PBEsol run on BaSr3Si4N8 [Cm], (001) biaxial strain, ε = -1.5% (remark: doubtful) finished: m_e* = 0.43 mₑ
PET-OMat-S (machine-learned potential) run on fluorite-type CoSi2, 3 GPa (remark: without LO-TO splitting) finished: highest-frequency Γ mode without LO–TO splitting = 351 cm-1
PBE+U run on KScSn2O6 [Pmm2] finished: computed VBM–CBM gap = 1.7 eV
r2SCAN run on MnCoNi6 [R-3m] (remark: doubtful: it includes the strain energy of another functional's geometry) finished: enthalpy of formation = 0.0 eV/atom
r2SCAN run on HfTiWC [P-6m2] finished: DOS within ~0.2 eV of E_F = 0.820 states/eV per atom
PBEsol run on Ba2HfNbO6 [P4/mmm], [001], [110] shear strain component = +6.75% finished: average nearest-neighbor distance = 2.206 Å, distance from niobium to the closest atom in its first coordination shell = 2.034 Å, largest Nb–ligand distance in the first coordination shell = 2.059 Å
SevenNet-0 (machine-learned potential) run on GeSi4C4Sn [P3m1], (11-20) biaxial strain, ε = -0.8% finished: cell volume per atom = 13 A^3/atom
MS2 run on Sn2Ge5Pb [P3m1] finished: enthalpy of formation = 0.2 eV/atom
PBE run on MgAl3B8 [Pmmm], (001) biaxial strain, ε = +2.4% finished: cell volume per atom = 9 A^3/atom
PBEsol run on InGaAl2N4 [Cm], +2.4% axial strain in the [010] direction finished: static k value = 10
PBE run on Cd4Se3S [P-43m], +0.5% biaxial strain in the (001) plane finished: cell volume per atom = 29 A^3/atom
PBE+D3(BJ) run on CdBrI [P-4m2] finished: Hill shear modulus = 5.39 GPa, aggregate Young's modulus Y (VRH) = 14.31 GPa, elastic constant C11 = 32.06 GPa, elastic constant C12 = 4.48 GPa, elastic constant C13 = 10.76 GPa